formula, symmetry, system, functional, remark, highest spin magnetic moment among all atomic sites [μB]
VW2NbS8, Pmm2, +1% uniaxial strain along [100], DFT (PBE), doubtful, 1.135
MnTiSr2O6, Fm-3m, -1.2% (001) biaxial strain, DFT-LDA, -, 2.485
Ni3SeO6, R3, +1% biaxial strain in the (10-10) plane, HSE06 hybrid DFT, not the ground state, 1.698
Fe3Mn5Li4O16, Cm, -, PBE+U, -, 4.300